Compound  System  Functional  Remark  Saddle-point energy with respect to the gaseous reactant [eV]
elementary step Rh(CH₂CHCH₂)₃* → Rh(CH₂CHCH₂)₂(CH₂CHCH)* + H* on NH-covered Rh(211) with 7.9 preadsorbed NH per nm²  A = 1.78 nm²  RPBE//rev-vdW-DF2  the layer rearranges into a higher form than its reference, and a lower one may exist; the barrier may be too low, as DFT didn't follow the whole path  2.41
loss of one O atom from adsorbed HCOOH to the Mo(110) surface, leaving CHOH* and O*, at an iodine precoverage of 5.3 atoms per nm²  A = 1.12 nm²  r2SCAN+rVV10//rev-vdW-DF2  the same calculation in rev-vdW-DF2 missed its lab check on clean surfaces' barriers; any barrier to entering the layer is left out  -0.92
H transfer from adsorbed CH₃CH(CH₃)OH to the surface, leaving adsorbed CH₃C(CH₃)OH, on Ru(0001) already bearing 1.9 MeCp ligands per square nanometer  A = 1.59 nm²  rev-vdW-DF2  this method missed its lab check on clean surfaces' barriers; any barrier to entering the layer is left out  0.14